r²SCAN run on Mg2Ge2AsP3 (space group C2) finished: mass density = 3.320 g/cm^3, avg. NN distance rNN = 2.394 angstrom, unit-cell edge length a = 12.17 angstrom, b lattice parameter = 5.786 angstrom, lattice constant c = 5.826 angstrom, angle β between the conventional lattice vectors a and c = 118.1 deg
GGA-PBEsol run on Cr2P2O7 (space group C2/m) (remark: not the ground state; doubtful: two programs disagree under PBEsol) finished: largest local magnetic moment (spin contribution) = 3.192 μ_B
r²SCAN run on lithium calcium cobalt hydride (LiCaCoH6) (space group F-43m, No. 216), (110) biaxial strain, ε∥ = +2%, ε⊥ = 0 finished: energy relative to the unstrained structure = 2.376 meV atom⁻¹, average in-plane stress (tensile positive) = 2.103 GPa
r²SCAN run on manganese carbide (Mn4C5) (space group I4/m, No. 87) finished: density of states N(E) averaged over approximately EF ± 0.2 eV = 0.388 states/eV per atom, degree of spin polarisation around EF = 42.13 %, largest local magnetic moment (spin contribution) = 2.338 μ_B